Simulation summary

bare monoclinic-phase ZrO2 (-111) substrate, N atom (bonded to 2 C and Si, and to Zr of the surface) of intact adsorbed SiH2(NEt2)2, adsorbed at a surface density of 0.75 × 10¹⁴ per cm²
functional: HSE06 ΔSCF on r²SCAN+rVV10 geometries
remark: its lab check passed, but had no case like this
N 1s BE (vs. E_vac of the adsorbate-free surface, one-point calibration to experiment): 403.68 eV

one Li atom on a free-standing trigonal-prismatic (1H) WS2 monolayer lacking one S atom in the upper face and the S atom directly beneath it, as adsorbed
functional: r²SCAN+rVV10
nearest-neighbor Li–S distance: 2.62 Å

outdiffusion of fluorine at the IrSi(011) surface with Si termination, lattice setting b < a < c, 1.3 × 10¹⁴ F atoms/cm², initial state the most stable site at depth ≤ 2.15 Å, final state the most stable surface site
functional: BEEF-vdW on rescaled rev-vdW-DF2 geometries
remark: not checked against measurements; a host atom moved far off its site; the saddle leads to a state with a displaced host atom
Ea (overall, without ZPE): 1.42 eV

(110)-oriented Si slab with each top Si atom singly terminated by H, one impact of a neutral 25 eV Ar atom, impinging normally, impact parameters 1.30 Å (H, 1.2 Å above the top) and 1.31 Å (Si, at the top), slab 0 K, depth below the host's uppermost atom, negative if above
functional: r²SCAN molecular dynamics
remark: one trajectory, not a mean
instantaneous slab kinetic energy (t = 42.4 fs): 4.77 eV
instantaneous slab kinetic energy (t = 50.9 fs): 4.90 eV
instantaneous slab kinetic energy (t = 61.2 fs): 6.21 eV
instantaneous slab kinetic energy (t = 102.8 fs): 6.06 eV
instantaneous slab kinetic energy (t = 207.5 fs): 6.21 eV
instantaneous slab kinetic energy (t = 304.3 fs): 7.92 eV

a-Ga-Zn-O (cation ratio Ga:Zn = 5:1), O atom (neighbours Ga at 1.84 Å (which has 4 O), Ga at 1.85 Å (4 O), Ga at 1.92 Å (5 O); 3.8 Å from the defect) at interstitial H (charge -1; as H on metal; nearest metals Ga at 1.6 Å, Ga at 2.6 Å, Ga at 2.7 Å, Ga at 2.8 Å and Zn at 2.9 Å)
functional: HSE06 ΔSCF on r²SCAN geometries
remark: not checked against measurements; a learned potential made the glass; usually not the lowest form at this charge; without the cell's charged background, about 0.2 eV higher per unit of positive charge
EB(O 1s) − ⟨EB(O 1s, defect-free film)⟩: 0.83 eV

a-Ga-Zn-O (cation ratio Ga:Zn = 1:1), Zn atom (bonded to 4 O; 2.87 Å from the defect) at an O vacancy holding two H (charge 0; as two H on metals; the missing O was bonded to 2 Ga and 1 Zn; nearest metals Ga at 1.8 Å, Ga at 1.9 Å, Zn at 2.4 Å, Zn at 2.6 Å and Ga at 3.4 Å)
functional: r2SCAN
remark: not checked against measurements; a learned potential made the glass; includes a lasting rearrangement of the glass; with the core hole its sign may differ
initial-state chemical shift of the Zn 1s binding energy from its mean in the defect-free film: 0.51 eV
initial-state chemical shift of the Zn 1s XPS binding energy from the same atom's defect-free value: 0.26 eV

the reaction Si2H6* → SiH3SiH2* + H* on Si-terminated Mo3Si(110) precovered with 3.7 PF3 per nm², 1.35 nm² cell
functional: optB88-vdW//rev-vdW-DF2
remark: not checked against measurements; the layer rearranges into a higher form than its reference, and a lower one may exist
ΔE_rxn (species adsorbed separately): -0.39 eV

Cl/Al(110) at a coverage of 1.1 atoms/nm², recoil ejection of AlCl from the surface, kick along the outward normal to the group fragment of 1 Al and 1 Cl as a whole, which has 7 Al-Al bonds to the surface and whose Al lies 2.15 Å below the highest atom, 0.90 nm² cell at 0 K, one trajectory after a recoil of 2.704 eV
functional: r²SCAN molecular dynamics
kinetic energy of the fragment of 1 Al and 1 Cl along the normal (at 20.77 fs): 2.27 eV
kinetic energy of the fragment of 1 Al and 1 Cl along the normal (at 38 fs): 1.71 eV
kinetic energy of the fragment of 1 Al and 1 Cl along the normal (at 65.19 fs): 1.05 eV
kinetic energy of the fragment of 1 Al and 1 Cl along the normal (at 92.46 fs): 0.68 eV
kinetic energy of the fragment of 1 Al and 1 Cl along the normal (at 135.31 fs): 0.36 eV
kinetic energy of the fragment of 1 Al and 1 Cl along the normal (at 189.85 fs): 0.20 eV

two WSSe layers sliding from AbA BcB to AbA CaC stacking, the top one Se-W-S and the bottom one S-W-Se from below, under 8 GPa of vertical compressive stress, atomic planes lettered upward, capitals mark anions
functional: LDA
remark: not checked against measurements
lattice parameter fixed to that of the isolated monolayer: 3.191 Å
change in the electrostatic potential step (top vacuum minus bottom vacuum): 246.3 mV
switchable out-of-plane polarization P_2D (half the absolute change in dipole per area): 1.090 pC/m
sliding energy barrier: 67.45 meV per unit cell
sliding energy barrier per unit area: 7.649 meV/Å²
theoretical shear strength for interlayer slip: 2083 MPa

the reaction Ir(cod)Cp(g) + 2 chd(g) → Ir(s) + 3 C6H6(g) + 7/2 C2H2(g) + 4 H2(g), chd: 1,3-cyclohexadiene, cod: 1,5-cyclooctadiene
functional: r²SCAN+rVV10//rev-vdW-DF2
remark: this method missed its lab check, putting depositions too far uphill
reaction energy without zero-point or thermal corrections: 8.15 eV
reaction free energy ΔG(T = 200 °C, pi = 1 bar for each gas): 1.73 eV
reaction free energy ΔG(T = 300 °C, pi = 1 bar for each gas): 0.64 eV
reaction free energy ΔG(T = 400 °C, pi = 1 bar for each gas): -0.47 eV

a-In–Ga–Zn–O with cation ratio In:Ga:Zn = 1:3:6, O atom (bonded to 1 In, 1 Ga and 1 Zn; 2.91 Å from the defect) at interstitial H (charge -1; as H on metal; nearest metals Ga at 1.6 Å, Ga at 2.0 Å, Ga at 2.9 Å, In at 3.0 Å and Zn at 3.3 Å)
functional: HSE06 on r²SCAN geometries
remark: such values missed their lab check; a learned potential made the glass; usually not the lowest form at this charge
¹⁷O C_Q: 4.98 MHz

the gas-phase ligand exchange Ti(CH3)2Cp2 + SiH2Cl2 → Ti(CH3)Cp2Cl + SiH2ClCH3
functional: ωB97M-V//ωB97X-D3(BJ)
Eckart-barrier tunneling enhancement factor at the highest saddle point at 100 °C: 1
Eckart-barrier tunneling enhancement factor at the highest saddle point at 200 °C: 1
Eckart-barrier tunneling enhancement factor at the highest saddle point at 300 °C: 1
Eckart-barrier tunneling enhancement factor at the highest saddle point at 400 °C: 1

amorphous SiO2 with 4.1 F per nm², etch step (*O)SiF3 + CF3(g) → *O• + SiF3(CF3)(g) (CF3• breaking the last Si-O back bond, from the Si side; once the site has reacted with 1 HF), at a site where one Si atom starts bonded to F at 1.56, F at 1.56, F at 1.57, O at 1.60 Å, 1.45 nm² cell
functional: HSE06-D3(BJ)//r²SCAN+rVV10 with a CCSD(T) cluster correction
remark: not checked against measurements; one patch of a glass that a learned potential made; one site of one small amorphous model; the surface is metastable, as it has a lower form
adsorption energy before reaction (negative if bound): -0.26 eV
net reaction energy including product desorption, relative to the separated reactants: 2.80 eV
ΔE from separated reactants to adsorbed products, prior to desorption: 2.50 eV
energy to desorb the gaseous product: 0.30 eV

hydroxylated α-Al2O3(0001) with 15.3 bridging OH per nm², reaction O-H* + Sn(OMe)4 → O-Sn(OMe)3* + MeOH (first ligand exchange), periodic cell with a 1.37 nm² cross section
functional: r²SCAN+rVV10
remark: this method missed its lab check on barriers
activation energy from the adsorbed state: 0.31 eV
energy of the activated complex with the isolated reactants taken as zero: -1.79 eV
reverse barrier height measured from the adsorbed product state: 0.31 eV

antiferrodistortive SrTiO3, Ni at the Ti position, μ_tot(q = 0) = 0 μB, μ_tot(q = -1) = 1 μB
functional: DD-r²SCAN + one-dimensional multiphonon theory with HSE06 coupling
remark: one charge is never the lowest (negative U); depends on the cell's size; may include a distortion of the host itself; from an extrapolated curve; other routes probably dominate; such values missed their lab check badly, and real capture can be far faster
electron capture cross-section σn at 300 K via direct multiphonon emission, defect charge q = 0 before capture: 6.5e-22 cm²

rutile SnO2 (P42/mnm), interstitial Li, charge +1, no free-carrier scattering, averaged over directions
functional: r²SCAN + T-matrix and Boltzmann transport
remark: this method missed its lab check on dopants that give free carriers; the defect's scattering is probably a little low
lattice thermal conductivity (LTC) with 1 × 10^17 defects/cm^3 at T = 300 K: 47.1 W/(m·K)
kL (300 K, defect conc. 1e18 cm⁻³): 47.0 W/(m·K)
lattice heat conductivity for 1 × 10¹⁹ defects per cubic centimeter at 300 K: 46.2 W/(m·K)
lattice thermal conductivity at 300 K for a defect concentration of 1 × 10²⁰ cm⁻³: 40.0 W/(m·K)
lattice thermal conductivity at 300 K for a defect concentration of 1 × 10²¹ cm⁻³: 23.4 W/(m·K)

organosilicate glass (SiCOH) with one methyl group to each Si (modelled as Si22C22O33H66), one Kr atom
functional: r²SCAN+rVV10
remark: not checked against measurements; the glass is a bond-switching model; in some cells the gas only turns or shifts at the saddle, or the top is approximate, as no saddle converged, or what the saddle joins is unconfirmed, or the barrier is only a lower bound for its path, or one of the path's saddles is unconfirmed, so the barrier may be too low
activation energy for permeation, from the gas phase to the top of the easiest path through the glass (median of 5 cells): 0.32 eV
ZPE-corrected Ea for permeation (energy maximum on the lowest-barrier route through the amorphous solid, relative to the free gaseous permeant, median of 5 cells): 0.33 eV
median percolation barrier for diffusion through 5 glass cells, each measured from its deepest site: 0.57 eV
ZPE-corrected diffusion barrier (highest point on the lowest-barrier path through the glass, relative to the most stable site, median of 5 cells): 0.57 eV

cubic OsSi (Pm-3m, #221), suspended 0.94 nm diameter [111]-oriented nanowire, 28 atoms per unit cell, composition Os14Si14
functional: PBEsol on rescaled r²SCAN geometries
remark: not checked against measurements
energy per atom relative to the bulk crystal at 0 K: 0.858 eV per atom
effective surface energy γ_eff at 0 K (excess energy per nominal area): 2.55 J m⁻²

cubic CaF2 (Fm-3m, #225), Ba at the Ca position
functional: r2SCAN
number of unpaired electrons (q = 0): 0.0
number of unpaired electrons (q = -1): 1
m_loc(Ba), q = -1, PAW-sphere projection: 0.04 Bohr magnetons

adsorbed SiFI3 on ZrSi2(021) (axes c < a < b) with Si termination
functional: detailed balance with unit sticking on rev-vdW-DF2
remark: this method missed its lab check on binding energies; some starts fell apart, so it may be short-lived
lg(k_des/s⁻¹) at T = 200 °C: 8.8
lg(k_des/s⁻¹) at T = 300 °C: 10.1
lg(k_des/s⁻¹) at T = 400 °C: 11.1

rutile TiO2 (P42/mnm), Cr on Ti's site, charge +1, spin 1/2, about C1 symmetry, nucleus: Ti with 6 O at 1.92 to 2.00 Å, 2.96 Å from the atom with the most spin
functional: HSE06
site spin magnetisation (Voronoi-cell integration): 0.006 electrons
l = 0 projected spin population in the atom's PAW sphere: 0.002 electrons
PAW-sphere p spin population of the atom: 0.002 electrons
Nd↑ − Nd↓ in the atom's PAW sphere: 0.004 electrons

Al2O3-on-GaN heterostructure with (0001) substrate orientation, Ga atom (bonded to 1 O at 1.93 Å and 3 N at 1.93 to 1.95 Å; bonded to the added O; 1.6 Å into the GaN from the interface at the N face (000-1) of GaN) at an N dangling bond (backed by three Ga) with O in place of the N (charge 0; 1.2 Å into the GaN from the interface at the N face (000-1) of GaN) in a stack
functional: r²SCAN ΔSCF on HSE06 geometries
remark: atoms' shifts narrowly missed their lab check; one small model of the interface; the glass has partly ordered
shift in the gallium 2p core-electron binding energy from its mean inside the pristine GaN: 0.43 eV

2H-MoS2, Cl at the S position paired with O at the S position, 2H polytype, at the measured lattice, charge +1, C3v symmetry, local vibrational mode: the 2nd highest of 3, 2-fold degenerate
functional: r2SCAN
isotopic shift in harmonic frequency when the defect's ¹⁶O is replaced by ¹⁸O: -25.2 cm^-1

t-Hf0.5Zr0.5O2:Mg (P42/nmc) with 6.25% Mg on the cation sublattice and 3.12% charge-compensating V_O on the O sublattice, -2% biaxial strain relative to the polar phase's (001) plane, lowest-energy orientation for this phase, one Hf15Zr15Mg2O62 SQS cell
functional: PBEsol
remark: the same calculation in r2SCAN+rVV10 missed its lab check
ΔE vs. polar Pca21 film: -9.8 meV per formula unit